Calculations on tetragonal Fe1 In3 Pt12 (P4/mmm) with r2SCAN+rVV10 yield a density of states within about 0.4 eV of the Fermi level of 0.624 states/eV per atom, a spin polarisation near the Fermi level of 3.24 % and a largest spin moment on one atom of 3.638 μB.
With HSEsol, we obtain for tetragonal Ag1 Pd1 Sc1 (I4mm) a density of states within about 0.4 eV of the Fermi level of 0.442 states/eV per atom.
With HSE06, we obtain for orthorhombic Ba2 Pd1 Rh3 Sb4 (C222) a density of states within about 0.4 eV of the Fermi level of 0.439 states/eV per atom.
With PBEsol, we obtain for a substitutional indium impurity at the zinc site (6-fold site) in rhombohedral Nb6 Zn7 (R-3m) (1 in 28) a density of states within about 0.4 eV of the Fermi level of 0.649 states/eV per atom.
Calculations on a neutral rhodium vacancy in tetragonal Bi2 Rh1 Y1 (P4/nmm) (32-atom cell) with LDA yield a density of states within about 0.4 eV of the Fermi level of 0.638 states/eV per atom.
Calculations on cubic F6 Fr2 K1 Ru1 (Fm-3m) with PBEsol yield a density of states within about 0.4 eV of the Fermi level of 0.459 states/eV per atom, a spin polarisation near the Fermi level of -82.87 % and a largest spin moment on one atom of 0.686 μB.
Calculations on Ti substituting for Zr (site 1 of 2) in HfZrMoN3 (P-6m2) (1 in 8) with BEEF-vdW yield a density of states within about 0.4 eV of the Fermi level of 0.551 states/eV per atom.
With HSE06, we obtain for a substitutional niobium impurity at the tantalum site (4-fold site) in triclinic Si1 Ta3 (P1) (1 in 24) a density of states within about 0.4 eV of the Fermi level of 0.476 states/eV per atom.
With LDA, we obtain for monoclinic B4 Co3 Fe1 (Cm) a density of states within about 0.4 eV of the Fermi level of 0.640 states/eV per atom, a spin polarisation near the Fermi level of -7.36 % and a largest spin moment on one atom of 0.295 μB.
Calculations on a substitutional zinc impurity at the platinum site (site 2 of 2) in orthorhombic Pt3 Si1 (Pnma) (1 in 24) with HSE06 yield a density of states within about 0.4 eV of the Fermi level of 0.241 states/eV per atom.
With GAM, we obtain for a neutral Pt vacancy (site 3 of 5) in Ti3MnPt12 (P4/mmm) (32-atom cell) a density of states within about 0.4 eV of the Fermi level of 0.515 states/eV per atom, a spin polarisation near the Fermi level of 8.72 %, a net spin moment of the cell of 9.665 μB and a largest spin moment on one atom of 4.080 μB.
With optB88-vdW, we obtain for a neutral palladium vacancy in orthorhombic Ge1 Pd1 Pt2 (Fmmm) (32-atom cell) a density of states within about 0.4 eV of the Fermi level of 0.402 states/eV per atom.
With N12, we obtain for trigonal Ag1 Au1 (P-3m1) (remark: doubtful) a density of states within about 0.4 eV of the Fermi level of 0.331 states/eV per atom.
Calculations on a neutral F interstitial in LuCu2O4 (I41/a) (28-atom cell) with HSE06 yield a density of states within about 0.4 eV of the Fermi level of 0.084 states/eV per atom, a spin polarisation near the Fermi level of 100 %, a net spin moment of the cell of 3 μB and a largest spin moment on one atom of 0.588 μB.
With PBEsol, we obtain for a neutral boron interstitial in rhombohedral Be17 Ta2 (R-3m) (38-atom cell) a density of states within about 0.4 eV of the Fermi level of 0.172 states/eV per atom.
With HSE06, we obtain for a substitutional chromium impurity at the titanium site in AlB2-type TiB2 (12.5% Cr) a density of states within about 0.4 eV of the Fermi level of 0.150 states/eV per atom, a spin polarisation near the Fermi level of 31.38 %, a net spin moment of the cell of 2.138 μB and a largest spin moment on one atom of 2.413 μB.
Calculations on Rh3PtAl4 (Pmmm) with r2SCAN+SOC yield a density of states within about 0.4 eV of the Fermi level of 0.289 states/eV per atom.
Calculations on a substitutional scandium impurity at the hafnium site (13-fold site) in tetragonal Hf5 Te4 (I4/m) (1 in 15) with r2SCAN yield a density of states within about 0.4 eV of the Fermi level of 0.584 states/eV per atom.
Calculations on tetragonal Nb8 Ta1 (I4/mmm) with r2SCAN yield a density of states within about 0.4 eV of the Fermi level of 1.356 states/eV per atom.
With SG4, we obtain for Cu6InO8Cl (Fm-3m) a density of states within about 0.4 eV of the Fermi level of 0.476 states/eV per atom.
Calculations on a substitutional indium impurity at the tin site (6-fold site) in rhombohedral Ag1 Au6 Sn8 (R-3) (1 in 16) with r2SCAN yield a density of states within about 0.4 eV of the Fermi level of 0.381 states/eV per atom.
Calculations on a neutral cobalt-on-aluminum antisite (next to 6 Al, 3 Co and 3 Cu) in trigonal Al6 Co1 Cu2 Ir1 (P3m1) (40-atom cell) with PBEsol yield a density of states within about 0.4 eV of the Fermi level of 0.359 states/eV per atom, a spin polarisation near the Fermi level of -15.11 % and a largest spin moment on one atom of 1.630 μB.
Calculations on tetragonal Co4 Ge6 Sr1 (I-42m) with PBEsol yield a density of states within about 0.4 eV of the Fermi level of 0.434 states/eV per atom, a shear modulus (Hill average) of 70.54 GPa, a Young's modulus (Hill average) of 179.8 GPa, an elastic constant C11 of 254.2 GPa, an elastic constant C12 of 52.03 GPa and an elastic constant C13 of 77.66 GPa.
With r2SCAN, we obtain for orthorhombic O8 Ti3 W1 (Immm) a density of states within about 0.4 eV of the Fermi level of 0.389 states/eV per atom, a spin polarisation near the Fermi level of 57.02 % and a largest spin moment on one atom of 0.589 μB.